Relaxed structures from a DFT study of the ligand transfer F* + SiCl2(CH3)2 → Cl* + SiFCl(CH3)2, which hands Cl to the added Zr atom (originally bonded to 6 F) on β-ZrF4(100) with one added ZrF4 unit

They can include metastable forms and reference structures, such as a clean host or a free molecule. Learned potentials proposed many of the starting structures, and made any amorphous part.

A slab (C2Cl2F132H6SiZr33), relaxed in r2SCAN+rVV10 with the first 54 atoms held:
176
Lattice="12.5928 0 0 3.1541 12.1914 0 0 0 32.5" pbc="T T F"
F 8.293 0.229 6.013
F 3.203 1.425 6
F 3.574 6.325 6.014
F 11.076 7.521 6
F 10.513 4.226 6.604
F 6.764 6.041 6.618
F 5.794 10.322 6.604
F 14.638 12.137 6.617
F 1.495 4.386 6.896
F 9.369 10.482 6.896
F 5.878 0.895 7.079
F 13.751 6.991 7.079
F 4.005 3.724 7.285
F 11.879 9.819 7.285
Zr 4.113 1.719 7.613
Zr 2.83 5.574 7.57
Zr 11.987 7.815 7.613
Zr 10.704 11.67 7.57
F 10.845 2.102 8.087
F 6.126 8.197 8.088
F 8.74 5.354 8.188
F 4.021 11.45 8.188
F 11.486 5.972 8.32
F 6.767 12.068 8.32
F 4.787 5.819 8.4
F 12.66 11.915 8.4
Zr 11.532 0.152 8.48
Zr 10.416 4.125 8.471
Zr 6.812 6.248 8.48
Zr 5.697 10.221 8.471
F 7.436 0.999 9.049
F 2.662 2.151 9
F 2.717 7.094 9.049
F 10.536 8.247 9.001
F 0.376 1.393 9.327
F 5.309 2.244 9.284
F 8.855 3.015 9.265
F 12.305 3.808 9.312
F 6.688 4.335 9.289
F 8.249 7.488 9.327
F 13.182 8.34 9.285
F 4.135 9.111 9.265
F 7.586 9.904 9.312
F 14.561 10.431 9.289
F 2.225 4.56 9.396
F 10.1 10.656 9.396
F 10.72 0.757 10.428
Zr 7.088 2.545 10.386
Zr 1.327 2.974 10.4
F 10.132 5.055 10.414
F 6.001 6.853 10.428
Zr 2.369 8.641 10.386
Zr 9.201 9.069 10.4
F 5.413 11.15 10.414
F 14.062 7.058 11.436
F 11.02 9.439 11.415
F 6.197 0.977 11.455
F 1.84 1.195 11.456
F 8.641 1.626 11.483
F 3.098 3.36 11.491
F 5.618 3.499 11.547
F 8.037 4.028 11.467
F 9.711 7.302 11.454
F 3.923 7.738 11.51
F 3.32 10.138 11.476
F 8.678 10.735 11.54
F 12.289 2.455 11.565
F 13.41 4.636 11.557
F 7.55 8.558 11.554
F 13.514 9.579 11.567
Zr 9.383 5.385 12.332
F 7.491 6.172 12.308
F 12.228 0.095 12.352
Zr 10.608 1.466 12.365
F 10.303 3.484 12.368
Zr 5.89 7.559 12.37
F 5.582 9.594 12.417
Zr 4.671 11.486 12.351
F 5.086 5.703 12.81
F 11.392 5.686 12.767
F 6.677 11.81 12.762
F 13.001 11.782 12.777
F 10.596 11.336 13.004
Zr 12.153 9.923 13.125
F 4.627 1.795 13.183
Zr 4.303 3.808 13.172
F 2.684 5.178 13.203
Zr 13.394 5.992 13.178
F 12.452 7.895 13.193
Zr 8.693 12.091 13.171
F 10.428 9.023 13.845
F 9.365 6.722 13.947
F 2.22 7.434 13.861
F 1.499 0.614 13.989
F 9.286 1.8 13.966
F 2.627 2.799 13.985
F 6.264 3.634 14.038
F 13.058 4.024 14.038
F 8.659 4.329 14.012
F 4.634 7.947 14.05
F 7.134 7.891 14.034
F 8.344 10.203 14.025
F 6.905 1.223 14.065
F 11.797 1.842 14.085
F 14.007 9.765 14.129
F 3.886 10.408 14.075
F 4.873 0.228 15.146
Zr 0.976 2.305 15.131
Zr 7.846 2.756 15.146
F 4.182 4.464 15.123
F 12.84 6.259 15.109
Zr 8.886 8.4 15.087
Zr 3.054 8.803 15.12
F 11.895 10.812 15.089
F 10.727 7.667 15.86
F 9.629 3.138 16.13
F 3.521 6.948 16.112
F 0.203 0.68 16.239
F 8.277 0.934 16.239
F 2.646 1.422 16.226
F 1.922 3.81 16.233
F 13.997 8.219 16.211
F 7.301 9.186 16.175
F 9.707 9.988 16.226
F 6.101 2.314 16.285
F 7.489 4.371 16.422
F 8.332 6.918 16.421
F 15.043 10.413 16.436
F 12.169 3.068 16.49
F 4.647 9.194 16.474
Zr 3.353 5.112 17.046
Zr 11.174 11.191 17.008
Zr 4.537 1.197 17.053
F 5.414 5.49 17.143
Zr 12.372 7.23 17.141
F 12.119 9.401 17.172
F 6.856 11.478 17.238
F 11.465 5.403 17.265
F 14.068 5.923 17.334
F 6.286 0.047 17.427
F 4.053 3.177 17.465
F 13.081 11.767 17.654
Zr 6.126 9.691 17.885
Zr 15.167 11.814 17.903
Zr 10.711 3.487 17.973
Zr 7.315 5.808 17.973
F 6.218 7.626 17.983
F 4.508 11.217 18.036
F 9.187 4.906 18.233
F 10.602 7.656 18.334
F 11.758 1.525 18.462
F 9.33 2.334 18.632
F 8.086 9.582 18.614
F 10.509 10.438 18.8
F 4.39 1.087 18.929
F 3.47 5.35 18.908
F 13.072 7.622 18.858
F 8.282 7.088 19.28
F 6.691 4.754 19.395
F 11.645 4.004 19.541
F 14.925 10.977 19.566
F 5.582 9.549 19.678
Zr 9.632 8.696 19.838
F 11.217 9.082 20.815
H 12.975 5.558 20.873
F 10.171 6.768 20.924
H 13.157 7.243 21.391
C 12.833 6.249 21.704
Cl 8.234 9.255 21.657
Si 11.085 6.294 22.239
H 13.462 5.919 22.534
Cl 10.353 4.426 22.618
H 10.951 8.454 23.369
C 10.666 7.431 23.618
H 9.6 7.41 23.842
H 11.211 7.126 24.514

A slab (C2Cl2F132H6SiZr33), relaxed in r2SCAN+rVV10 with the first 54 atoms held:
176
Lattice="12.5928 0 0 3.1541 12.1914 0 0 0 32.5" pbc="T T F"
F 8.293 0.229 6.013
F 3.203 1.425 6
F 3.574 6.325 6.014
F 11.076 7.521 6
F 10.513 4.226 6.604
F 6.764 6.041 6.618
F 5.794 10.322 6.604
F 14.638 12.137 6.618
F 1.495 4.386 6.896
F 9.369 10.482 6.896
F 5.878 0.895 7.079
F 13.751 6.991 7.079
F 4.005 3.724 7.285
F 11.879 9.819 7.285
Zr 4.113 1.719 7.613
Zr 2.83 5.574 7.57
Zr 11.987 7.815 7.613
Zr 10.704 11.67 7.57
F 10.845 2.102 8.087
F 6.126 8.197 8.088
F 8.74 5.354 8.188
F 4.021 11.45 8.188
F 11.486 5.972 8.32
F 6.767 12.068 8.32
F 4.787 5.819 8.4
F 12.66 11.915 8.4
Zr 11.532 0.152 8.48
Zr 10.416 4.125 8.471
Zr 6.812 6.248 8.48
Zr 5.697 10.221 8.471
F 7.436 0.999 9.049
F 2.662 2.151 9
F 2.717 7.094 9.049
F 10.536 8.247 9.001
F 0.376 1.393 9.327
F 5.309 2.244 9.284
F 8.855 3.015 9.265
F 12.305 3.808 9.312
F 6.688 4.335 9.289
F 8.249 7.488 9.327
F 13.182 8.34 9.285
F 4.135 9.111 9.265
F 7.586 9.904 9.312
F 14.561 10.431 9.289
F 2.225 4.56 9.396
F 10.1 10.656 9.396
F 10.72 0.757 10.428
Zr 7.088 2.545 10.386
Zr 1.327 2.974 10.4
F 10.132 5.055 10.414
F 6.001 6.853 10.428
Zr 2.369 8.641 10.386
Zr 9.201 9.069 10.4
F 5.413 11.15 10.414
F 6.175 0.978 11.449
F 14.045 7.052 11.422
F 11.026 9.451 11.408
F 1.846 1.197 11.453
F 8.634 1.62 11.485
F 3.109 3.368 11.474
F 8.039 4.028 11.467
F 9.71 7.303 11.464
F 3.921 7.737 11.509
F 7.552 8.555 11.55
F 3.323 10.14 11.468
F 8.676 10.733 11.544
F 12.291 2.45 11.57
F 5.623 3.491 11.554
F 13.412 4.63 11.559
F 13.521 9.568 11.586
F 12.225 0.091 12.348
Zr 9.384 5.386 12.34
F 7.493 6.169 12.314
Zr 4.67 11.485 12.343
Zr 10.605 1.461 12.364
F 10.304 3.479 12.366
Zr 5.897 7.559 12.368
F 5.588 9.591 12.405
F 5.084 5.7 12.801
F 11.389 5.69 12.765
F 6.674 11.811 12.77
F 12.996 11.777 12.78
F 10.591 11.348 13.012
Zr 12.14 9.924 13.143
F 4.608 1.796 13.216
Zr 4.297 3.812 13.161
F 2.682 5.19 13.204
Zr 13.389 5.999 13.17
F 12.436 7.897 13.209
Zr 8.69 12.093 13.17
F 2.217 7.457 13.807
F 10.376 9.014 13.78
F 2.582 2.818 13.922
F 1.493 0.612 13.978
F 6.897 1.267 14.003
F 9.287 1.786 13.971
F 6.254 3.658 14.044
F 13.027 4.036 14.029
F 8.668 4.311 14.01
F 9.366 6.706 13.985
F 4.649 7.928 14.038
F 7.154 7.895 14.028
F 8.332 10.217 14.033
F 11.795 1.828 14.088
F 13.999 9.774 14.138
F 3.897 10.391 14.051
Zr 0.978 2.323 15.098
Zr 7.829 2.741 15.128
F 4.151 4.416 15.123
F 12.888 6.261 15.111
Zr 8.899 8.429 15.092
Zr 3.056 8.783 15.085
F 11.835 10.744 15.109
F 4.944 0.212 15.178
F 10.802 7.748 15.828
F 2.712 1.445 16.146
F 9.599 3.076 16.146
F 3.496 6.904 16.056
F 7.278 9.205 16.144
F 0.301 0.702 16.247
F 8.156 0.912 16.215
F 1.9 3.807 16.237
F 14 8.232 16.215
F 6.084 2.327 16.298
F 9.716 10.013 16.254
F 7.507 4.393 16.38
F 4.66 9.122 16.441
F 15.162 10.378 16.378
F 12.15 3.064 16.459
F 8.37 6.971 16.469
Zr 3.343 5.099 17.041
Zr 4.539 1.183 17.064
F 5.417 5.452 17.084
Zr 11.193 11.2 17.09
F 13.242 11.835 17.07
F 11.497 5.412 17.233
Zr 12.387 7.255 17.161
F 12.197 9.467 17.288
F 6.802 11.477 17.257
F 14.078 5.933 17.367
F 6.265 0.026 17.543
F 4.035 3.167 17.49
Zr 15.141 11.829 17.797
Zr 10.707 3.542 17.942
Zr 7.292 5.791 17.921
F 6.194 7.577 17.948
Zr 6.078 9.663 17.857
F 4.446 11.153 18.088
F 9.214 5.017 18.161
F 10.58 7.645 18.272
F 11.633 1.52 18.403
F 7.983 9.451 18.565
F 9.252 2.53 18.694
F 10.389 10.196 18.802
F 4.313 1.091 18.941
F 3.535 5.394 18.89
F 13.042 7.625 18.895
F 11.828 12.174 19.04
F 6.733 4.656 19.314
F 8.19 7.043 19.393
F 14.615 11.032 19.43
F 11.644 3.963 19.529
F 5.564 9.469 19.662
Zr 9.521 8.578 19.819
H 6.057 0.086 20.546
H 6.695 1.742 20.481
Si 8.505 0.138 20.702
C 6.807 0.763 20.954
H 9.826 2.179 21.031
H 10.858 0.73 21.056
F 8.714 9.711 21.108
C 9.893 1.14 21.353
Cl 10.613 7.18 21.363
Cl 11.897 10.403 21.378
H 6.609 0.877 22.022
H 9.844 1.111 22.445

A slab (ClF131Zr33), relaxed in r2SCAN+rVV10 with the first 54 atoms held:
165
Lattice="12.5928 0 0 3.1541 12.1914 0 0 0 32.5" pbc="T T F"
F 8.293 0.229 6.013
F 3.203 1.425 6
F 3.574 6.325 6.014
F 11.076 7.521 6
F 10.513 4.226 6.604
F 6.764 6.041 6.618
F 5.794 10.322 6.604
F 14.638 12.137 6.618
F 1.495 4.386 6.896
F 9.369 10.482 6.896
F 5.878 0.895 7.079
F 13.751 6.991 7.079
F 4.005 3.724 7.285
F 11.879 9.819 7.285
Zr 4.113 1.719 7.613
Zr 2.83 5.574 7.57
Zr 11.987 7.815 7.613
Zr 10.704 11.67 7.57
F 10.845 2.102 8.087
F 6.126 8.197 8.088
F 8.74 5.354 8.188
F 4.021 11.45 8.188
F 11.486 5.972 8.32
F 6.767 12.068 8.32
F 4.787 5.819 8.4
F 12.66 11.915 8.4
Zr 11.532 0.152 8.48
Zr 10.416 4.125 8.471
Zr 6.812 6.248 8.48
Zr 5.697 10.221 8.471
F 7.436 0.999 9.049
F 2.662 2.151 9
F 2.717 7.094 9.049
F 10.536 8.247 9.001
F 0.376 1.393 9.327
F 5.309 2.244 9.284
F 8.855 3.015 9.265
F 12.305 3.808 9.312
F 6.688 4.335 9.289
F 8.249 7.488 9.327
F 13.182 8.34 9.285
F 4.135 9.111 9.265
F 7.586 9.904 9.312
F 14.561 10.431 9.289
F 2.225 4.56 9.396
F 10.1 10.656 9.396
F 10.72 0.757 10.428
Zr 7.088 2.545 10.386
Zr 1.327 2.974 10.4
F 10.132 5.055 10.414
F 6.001 6.853 10.428
Zr 2.369 8.641 10.386
Zr 9.201 9.069 10.4
F 5.413 11.15 10.414
F 14.053 7.055 11.427
F 11.028 9.439 11.402
F 6.185 0.981 11.453
F 1.844 1.196 11.456
F 8.639 1.622 11.487
F 3.101 3.365 11.489
F 8.04 4.024 11.466
F 9.712 7.304 11.458
F 3.921 7.736 11.508
F 3.323 10.138 11.476
F 8.677 10.733 11.542
F 12.29 2.454 11.567
F 5.622 3.496 11.557
F 13.41 4.634 11.558
F 7.548 8.557 11.55
F 13.519 9.577 11.574
F 12.231 0.096 12.348
Zr 9.382 5.384 12.331
F 7.491 6.167 12.292
Zr 10.61 1.465 12.366
F 10.304 3.483 12.368
Zr 5.889 7.558 12.367
F 5.585 9.596 12.419
Zr 4.673 11.487 12.351
F 5.089 5.703 12.818
F 11.389 5.685 12.773
F 6.68 11.814 12.77
F 13.006 11.78 12.778
F 10.599 11.348 12.978
Zr 12.145 9.924 13.118
F 4.625 1.795 13.206
Zr 4.301 3.809 13.176
F 2.685 5.186 13.21
Zr 13.393 5.994 13.173
F 12.44 7.895 13.195
Zr 8.699 12.095 13.172
F 2.217 7.456 13.826
F 10.405 9.033 13.815
F 1.498 0.611 13.992
F 9.295 1.798 13.974
F 2.609 2.806 13.966
F 13.049 4.027 14.04
F 8.655 4.323 14.008
F 9.351 6.714 13.953
F 7.142 7.876 14.019
F 4.637 7.952 14.046
F 8.347 10.214 14.028
F 6.917 1.237 14.051
F 11.802 1.834 14.089
F 6.26 3.635 14.057
F 13.98 9.768 14.146
F 3.876 10.408 14.071
Zr 0.978 2.31 15.132
Zr 7.851 2.756 15.149
F 4.175 4.438 15.131
F 12.874 6.258 15.111
Zr 8.886 8.404 15.082
Zr 3.045 8.799 15.107
F 11.853 10.834 15.075
F 4.93 0.225 15.167
F 10.757 7.665 15.793
F 9.622 3.14 16.132
F 3.514 6.91 16.064
F 7.24 9.19 16.1
F 8.271 0.915 16.242
F 2.686 1.434 16.199
F 1.918 3.805 16.245
F 14.025 8.207 16.222
F 0.241 0.688 16.259
F 6.136 2.303 16.323
F 9.701 9.967 16.255
F 7.499 4.396 16.42
F 15.034 10.432 16.417
F 12.162 3.067 16.49
F 8.356 6.967 16.471
F 4.607 9.154 16.488
Zr 11.181 11.181 17.011
Zr 4.553 1.195 17.066
Zr 3.352 5.111 17.051
F 5.428 5.492 17.129
Zr 12.369 7.233 17.129
F 12.148 9.411 17.101
F 6.847 11.486 17.217
F 11.46 5.407 17.267
F 14.071 5.921 17.358
F 6.3 0.003 17.495
F 4.067 3.177 17.473
F 13.075 11.766 17.668
Zr 6.114 9.695 17.842
Zr 15.164 11.814 17.898
Zr 10.708 3.498 17.985
Zr 7.311 5.811 17.973
F 6.233 7.62 17.997
F 4.502 11.192 18.03
F 9.183 4.944 18.242
F 10.577 7.723 18.225
F 8.084 9.527 18.446
F 11.73 1.523 18.455
F 9.302 2.36 18.617
F 13.047 7.675 18.835
F 4.38 1.078 18.935
F 3.515 5.379 18.902
F 10.653 10.356 18.879
F 6.697 4.777 19.407
F 8.284 7.112 19.398
F 11.602 3.991 19.568
F 14.934 10.977 19.56
F 5.705 9.582 19.674
Zr 9.571 8.708 19.77
F 8.734 9.87 20.997
Cl 10.893 7.63 21.359
